Calculated properties

| Compound | Space group | Theory | Lowest optical phonon at the zone centre (negative if imaginary) [cm⁻¹] |
|---|---|---|---|
| LiInSe2 | P-4m2 | MACE-MPA-0+D3(BJ) (machine-learned potential) | 52.35 |
| Al3AsSb2 | P-4m2 | GGA-PBE | 48.27 |